Calculated properties

LC-ωPBE-D3(BJ)/SMD//B3LYP-D4 gives the aqueous reaction of water with the SiGeSn model cluster SiH3-SnH3 that breaks the Si–Sn bond (3 further explicit waters, in pure water, direct path with no adduct) (remark: this method missed its lab check; the change with temperature is unreliable) a log10 of the Eyring rate per bond in s⁻¹ (80 °C, in pure water) of -1.8 and a log10 of the Eyring rate per bond in s⁻¹ (160 °C, in pure water) of -0.2.
r2SCAN-D4/SMD//B3LYP-D4 predicts that the aqueous cleavage of the Si-O bond of Si(CH3)3-OSiH3 (a cluster model of a low-k organosilicate) by HF with HCl (3 further explicit waters, etchant at 1 mol/L, its parts already together, direct path with no adduct) (remark: this method missed its lab check; the change with temperature is unreliable) has a log10 of the Eyring rate per bond in s⁻¹ (80 °C, 1 mol/L of preassociated etchant) of -1.4.
r2SCAN-D4/SMD//B3LYP-D4 gives the aqueous cleavage of the Sn-O bond of Sn(CH3)(OH)2-OSn(OH)2CH3 (a cluster model of a tin-oxo resist) by H2PO4⁻ (3 further explicit waters, etchant at 1 mol/L, a path on which the metal first binds the new group) (remark: this method missed its lab check; the change with temperature is unreliable; the metal has fewer neighbors than in many solids, so may react far more easily than its film; the metal may hold too few waters; ωB97M-V's barriers on metals are below measured ones; forms with a further bridge, which can be much lower, were left out) a log10 of the Eyring rate per bond in s⁻¹ (80 °C, 1 mol/L of etchant) of 6.5 and a log10 of the Eyring rate per bond in s⁻¹ (160 °C, 1 mol/L of etchant) of 7.7.
LC-ωPBE-D3(BJ)/SMD//B3LYP-D4 predicts that the aqueous cleavage of the Si-O bond of Si(NH2)(OH)2-OSiH3 (a cluster model of silicon oxynitride) by water (helped by H3PO4) (3 further explicit waters, etchant at 1 mol/L, associative path) (remark: this method missed its lab check; the change with temperature is unreliable; probably overstates the barrier, as another protonated group would leave first) has a log10 of the Eyring rate per bond in s⁻¹ (80 °C, 1 mol/L of etchant) of 3.9 and a log10 of the Eyring rate per bond in s⁻¹ (160 °C, 1 mol/L of etchant) of 4.7.
PBE0-D3(BJ)/SMD//B3LYP-D4 gives the aqueous cleavage of the Si-O bond of Si(CH2Cl)(OH)2-OSiH3 (a cluster model of a low-k film or a silane's monolayer) by HF (3 further explicit waters, etchant at 1 mol/L, associative path) (remark: this method missed its lab check; the change with temperature is unreliable) a log10 of the Eyring rate per bond in s⁻¹ (80 °C, 1 mol/L of etchant) of 3.0.
LC-ωPBE-D3(BJ)/SMD//B3LYP-D4 predicts that Si–O bond cleavage in Si(OH)3-OSi(OH)3 (a cluster model of SiO2) by HF2⁻ in aqueous solution (6 further explicit waters, etchant at 1 mol/L, associative path) (remark: this method missed its lab check; the change with temperature is unreliable) has a log10 of the Eyring rate per bond in s⁻¹ (80 °C, 1 mol/L of etchant) of 4.2.
PBE0-D3(BJ)/SMD//B3LYP-D4 gives Al-N bond breaking by H2O, with assistance from NH3, in the water-solvated Al(OH)2(H2O)-NHAl(OH)2(H2O) cluster model of AlN (3 further explicit waters, etchant at 1 mol/L, hydrolysis) (remark: this method missed its lab check; the change with temperature is unreliable; the metal has fewer neighbors than in many solids, so may react far more easily than its film; the metal may hold too few waters; ωB97M-V's barriers on metals are below measured ones; forms with a further bridge, which can be much lower, were left out) a log10 of the Eyring rate per bond in s⁻¹ (80 °C, 1 mol/L of etchant) of 4.5.
ωB97M-V/C-PCM//B3LYP-D4 gives Ge–Si bond cleavage in GeH2(SiH3)-SiH3 (a cluster model of SiGe) by aqueous F⁻ in the presence of NH4⁺ (3 further explicit waters, etchant at 1 mol/L, its parts already together, direct path with no adduct) (remark: this method missed its lab check; the change with temperature is unreliable; ωB97M-V's barriers for Ge and SiGe are far above those from measured etch rates) a log10 of the Eyring rate per bond in s⁻¹ (80 °C, 1 mol/L of preassociated etchant) of -13.9.
r2SCAN-D4/SMD//B3LYP-D4 predicts that the aqueous cleavage of the Ga-O bond of Ga(OH)2(H2O)-OIn(OH)2(H2O) (a cluster model of an oxide of In, Ga, Zn or Sn, such as IGZO or ITO) by oxalic acid (3 further explicit waters, etchant at 1 mol/L, a path on which the metal first binds the new group) (remark: this method missed its lab check; the change with temperature is unreliable; the metal has fewer neighbors than in many solids, so may react far more easily than its film; the metal may hold too few waters; ωB97M-V's barriers on metals are below measured ones; forms with a further bridge, which can be much lower, were left out) has a log10 of the Eyring rate per bond in s⁻¹ (80 °C, 1 mol/L of etchant) of 6.1.
PBE0-D3(BJ)/SMD//B3LYP-D4 gives the aqueous cleavage of the Sn-O bond of Sn(OH)3-OIn(OH)2(H2O) (a cluster model of an oxide of In, Ga, Zn or Sn, such as IGZO or ITO) by H3PO4 (3 further explicit waters, etchant at 1 mol/L, a path on which the metal first binds the new group) (remark: this method missed its lab check; the change with temperature is unreliable; the metal has fewer neighbors than in many solids, so may react far more easily than its film; the metal may hold too few waters; ωB97M-V's barriers on metals are below measured ones; forms with a further bridge, which can be much lower, were left out) a log10 of the Eyring rate per bond in s⁻¹ (80 °C, 1 mol/L of etchant) of 3.3 and a log10 of the Eyring rate per bond in s⁻¹ (160 °C, 1 mol/L of etchant) of 5.1.
LC-ωPBE-D3(BJ)/SMD//B3LYP-D4 gives the aqueous reaction Si(NHSiH3)3-NH2 + HF2⁻ (Si–N scission, SiN_x cluster model) (3 further explicit waters, etchant at 1 mol/L, associative path) (remark: this method missed its lab check; the change with temperature is unreliable; ωB97M-V's Si-N barriers are far below those from measured etch rates) a log10 of the Eyring rate per bond in s⁻¹ (80 °C, 1 mol/L of etchant) of 5.2.
PBE0-D3(BJ)/SMD//B3LYP-D4 gives aqueous Ge-O scission with the HF/H3O⁺ pair as the etchant (GeCl2(OH)-OGeH3 cluster for GeO2) (3 further explicit waters, etchant at 1 mol/L, its parts already together, associative path) (remark: this method missed its lab check; the change with temperature is unreliable) a log10 of the Eyring rate per bond in s⁻¹ (80 °C, 1 mol/L of preassociated etchant) of 4.5.
PBE0-D3(BJ)/SMD//B3LYP-D4 gives the aqueous cleavage of the Si-Ge bond of Si(GeH3)(OH)2-GeH3 (a cluster model of SiGe) by water (3 further explicit waters, in pure water, associative path) (remark: this method missed its lab check; the change with temperature is unreliable; ωB97M-V's barriers for Ge and SiGe are far above those from measured etch rates) a log10 of the Eyring rate per bond in s⁻¹ (80 °C, in pure water) of 0.5 and a log10 of the Eyring rate per bond in s⁻¹ (160 °C, in pure water) of 1.0.
r2SCAN-D4/SMD//B3LYP-D4 gives the aqueous reaction between the HF2⁻ anion and SiCl3-Cl that breaks the Si–Cl bond (3 further explicit waters, etchant at 1 mol/L, associative path) (remark: this method missed its lab check; the change with temperature is unreliable) a log10 of the Eyring rate per bond in s⁻¹ (80 °C, 1 mol/L of etchant) of 4.8.
ωB97M-V/C-PCM//B3LYP-D4 gives the aqueous cleavage of the Si-N bond of Si(NH2)3-NHSiH3 (a cluster model of silicon nitride) by OH⁻ with N(CH3)4⁺ (3 further explicit waters, etchant at 1 mol/L, its parts already together, associative path) (remark: this method missed its lab check; the change with temperature is unreliable; ωB97M-V's Si-N barriers are far below those from measured etch rates) a log10 of the Eyring rate per bond in s⁻¹ (80 °C, 1 mol/L of preassociated etchant) of -0.8.
ωB97M-V/C-PCM//B3LYP-D4 predicts that HO2⁻-driven oxidation in aqueous medium of the Si–Ge bond in a cluster mimicking SiGe beneath a native oxide film (Si(OSiH3)3-GeH3) (3 further explicit waters, etchant at 1 mol/L, multistep oxidation) (remark: this method missed its lab check; the change with temperature is unreliable; ωB97M-V's barriers for Ge and SiGe are far above those from measured etch rates) has a log10 of the Eyring rate per bond in s⁻¹ (80 °C, 1 mol/L of etchant) of 6.3.
LC-ωPBE-D3(BJ)/SMD//B3LYP-D4 gives the aqueous cleavage of the Si-N bond of Si(NHSiH3)(OH)2-NHSiH3 (a cluster model of silicon nitride) by water (helped by H3PO4) (3 further explicit waters, etchant at 1 mol/L, associative path) (remark: this method missed its lab check; the change with temperature is unreliable; ωB97M-V's Si-N barriers are far below those from measured etch rates) a log10 of the Eyring rate per bond in s⁻¹ (80 °C, 1 mol/L of etchant) of 3.6 and a log10 of the Eyring rate per bond in s⁻¹ (160 °C, 1 mol/L of etchant) of 3.2.
LC-ωPBE-D3(BJ)/SMD//B3LYP-D4 predicts that the aqueous cleavage of the Ge-Ge bond of Ge(GeH3)(OH)2-GeH3 (a cluster model of germanium) by HF with acetic acid (3 further explicit waters, etchant at 1 mol/L, its parts already together, associative path) (remark: this method missed its lab check; the change with temperature is unreliable; ωB97M-V's barriers for Ge and SiGe are far above those from measured etch rates) has a log10 of the Eyring rate per bond in s⁻¹ (80 °C, 1 mol/L of preassociated etchant) of -9.9.
PBE0-D3(BJ)/SMD//B3LYP-D4 predicts that the aqueous cleavage of the Si-O bond of Si(OH)2-O in the ring Si(OH)2O(SiH2O) (a cluster model of strained SiO2) by water (3 further explicit waters, in pure water, associative path) (remark: this method missed its lab check; the change with temperature is unreliable) has a log10 of the Eyring rate per bond in s⁻¹ (80 °C, in pure water) of 7.4 and a log10 of the Eyring rate per bond in s⁻¹ (160 °C, in pure water) of 6.7.
r2SCAN-D4/SMD//B3LYP-D4 gives the aqueous cleavage of the Si-O bond of SiH2(OH)-OSiH3 (a cluster model of hydrogen silsesquioxane) by water (helped by H3PO4) (3 further explicit waters, etchant at 1 mol/L, associative path) (remark: this method missed its lab check; the change with temperature is unreliable) a log10 of the Eyring rate per bond in s⁻¹ (80 °C, 1 mol/L of etchant) of 2.6 and a log10 of the Eyring rate per bond in s⁻¹ (160 °C, 1 mol/L of etchant) of 2.5.
ωB97M-V/C-PCM//B3LYP-D4 predicts that aqueous Si-O scission with the H3PO4/H3O⁺ pair as the etchant (Si(OH)2F-OSiH3 cluster for SiO2) (3 further explicit waters, etchant at 1 mol/L, its parts already together, associative path) (remark: this method missed its lab check; the change with temperature is unreliable) has a log10 of the Eyring rate per bond in s⁻¹ (80 °C, 1 mol/L of preassociated etchant) of 1.1 and a log10 of the Eyring rate per bond in s⁻¹ (160 °C, 1 mol/L of preassociated etchant) of 1.3.
DLPNO-CCSD(T)/CBS//B3LYP-D4 plus ωB97M-V/SMD solvation predicts that the aqueous cleavage of the Si-O bond of Si(OH)2F-OSiH3 (a cluster model of SiO2) by NH2OH (by its O) (3 further explicit waters, etchant at 1 mol/L, associative path) (remark: this method missed its lab check; the change with temperature is unreliable) has a log10 of the Eyring rate per bond in s⁻¹ (80 °C, 1 mol/L of etchant) of -0.8.
DLPNO-CCSD(T)/CBS//B3LYP-D4 plus ωB97M-V/SMD solvation gives Si–Si bond rupture in aqueous medium with HCl as the etching species (silicon represented by the cluster Si(SiH3)F2–SiH3) (3 further explicit waters, etchant at 1 mol/L, its parts already together, associative path) (remark: this method missed its lab check; the change with temperature is unreliable) a log10 of the Eyring rate per bond in s⁻¹ (80 °C, 1 mol/L of preassociated etchant) of -6.9.
DLPNO-CCSD(T)/CBS//B3LYP-D4 plus ωB97M-V/SMD solvation predicts that the aqueous cleavage of the Si-As bond of SiH2(OH)-AsH2 (a cluster model of arsenic-doped silicon) by HF2⁻ (3 further explicit waters, etchant at 1 mol/L, associative path) (remark: this method missed its lab check; the change with temperature is unreliable) has a log10 of the Eyring rate per bond in s⁻¹ (80 °C, 1 mol/L of etchant) of 4.1.